First-principles data

Task: estimate the r2SCAN result for hexagonal YScRh (No. 189).
Answer: average Y Bader charge 1.50 e, average Sc Bader charge 1.31 e and average Rh Bader charge -2.81 e

Task: estimate the r2SCAN result for trigonal KHgAlF6 (No. 163).
Answer: average K Bader charge 0.92 e, average Hg Bader charge 1.35 e, average Al Bader charge 2.63 e and average F Bader charge -0.82 e

Q: What does r2SCAN give for monoclinic Pd4AgAu (No. 13)?
A: The average Pd Bader charge is -0.01 e, the average Ag Bader charge is 0.15 e and the average Au Bader charge is -0.12 e.

Task: estimate the r2SCAN result for RbTl2AlF6 (R-3m).
Answer: average Rb Bader charge 0.91 e, average Tl Bader charge 0.87 e, average Al Bader charge 2.63 e and average F Bader charge -0.88 e

Task: estimate the r²SCAN+rVV10 result for monoclinic RbAgPaTe3 (No. 11).
Answer: average Rb Bader charge 0.80 e, average Ag Bader charge 0.07 e, average Pa Bader charge 1.90 e and average Te Bader charge -0.92 e

Task: estimate the r²SCAN+rVV10 result for Na2CaUSe4 (P2/m).
Answer: average Na Bader charge 0.86 e, average Ca Bader charge 1.49 e, average U Bader charge 1.99 e and average Se Bader charge -1.30 e

Q: What does r2SCAN give for AgReCl6 (R-3)?
A: The average Ag Bader charge is 0.73 e, the average Re Bader charge is 1.95 e and the average Cl Bader charge is -0.45 e.

Q: What does r2SCAN give for orthorhombic Ni2SiP (No. 59)?
A: The average Ni Bader charge is -0.13 e, the average Si Bader charge is 0.52 e and the average P Bader charge is -0.25 e.

Q: What does r²SCAN+U+rVV10 give for MnF3·3H2O (P21/c)?
A: The average Mn Bader charge is 2.03 e, the average O Bader charge is -1.27 e, the average H Bader charge is 0.66 e and the average F Bader charge is -0.73 e.

Q: What does r2SCAN give for hexagonal ErPdPb (No. 189)?
A: The average Er Bader charge is 1.60 e, the average Pd Bader charge is -1.17 e and the average Pb Bader charge is -0.44 e.

Task: estimate the r2SCAN result for monoclinic Pt3Ag2 (No. 8).
Answer: average Pt Bader charge -0.15 e and average Ag Bader charge 0.22 e

Q: What does r2SCAN give for SrPdH3 (Pm-3m)?
A: The average Sr Bader charge is 1.47 e, the average Pd Bader charge is -0.32 e and the average H Bader charge is -0.38 e.

Q: What does r2SCAN give for tetragonal Pd5PtZn4 (No. 123)?
A: The average Pd Bader charge is -0.35 e, the average Pt Bader charge is -0.20 e and the average Zn Bader charge is 0.48 e.

Q: What does r²SCAN+rVV10 give for Sr2CaAl2As4 (C2/m)?
A: The average Sr Bader charge is 1.44 e, the average Ca Bader charge is 1.41 e, the average Al Bader charge is 1.97 e and the average As Bader charge is -2.06 e.

Task: estimate the r2SCAN result for orthorhombic Ni5Ru (No. 65).
Answer: average Ni Bader charge 0.01 e and average Ru Bader charge -0.05 e

Task: estimate the r2SCAN result for rhombohedral BiCoSe2 (No. 166).
Answer: average Bi Bader charge 0.36 e, average Co Bader charge 0.60 e and average Se Bader charge -0.48 e